Calculations on Zn3V (No. 194) with HSEsol yield a density of states within about 0.2 eV of the Fermi level of 0.237 states/eV per atom, a spin polarisation near the Fermi level of -22.78 % and a largest spin moment on one atom of 1.574 μB. With r²SCAN, we obtain for Pt2TiYCa (No. 119) a density of states within about 0.2 eV of the Fermi level of 0.796 states/eV per atom, a Drude plasma energy (mean over directions) of 2.834 eV, a Drude plasma energy (in the basal plane) of 2.790 eV, a Drude plasma energy (along c) of 2.920 eV, a resistivity times mean free path, ρλ (mean over directions) of 18.19 10⁻¹⁶ Ω m² and a resistivity times mean free path, ρλ (in the basal plane) of 19.02 10⁻¹⁶ Ω m².